Simulation summary

Task: estimate the ωB97X-D3(BJ) result for gaseous SiCpH2⁺ (singlet, cation of: (cyclopentadienyl)dihydridosilicon).
Answer: zero-point vibrational energy 2.770 eV